* Ga-doped ZnSe (F-43m, 3.4×10²⁰ cm⁻³, 1.56% of Zn sites substituted), neutral dopants arranged periodically, fixed undoped r2SCAN cell, without spin-orbit interaction: TASK on r²SCAN geometries (remark: not checked against measurements; its carriers are neither clearly free nor bound) mean energy of the minority-spin Ga s level in the conduction band (above the valence band edge) 3.60 eV, bottom of the minority-spin Ga s level in the conduction band (above the valence band edge) 3.45 eV, top of the minority-spin Ga s level in the conduction band (above the valence band edge) 3.70 eV, filling of the minority-spin Ga s level in the conduction band 0.0 %, share on Ga of the minority-spin Ga s level in the conduction band 29 %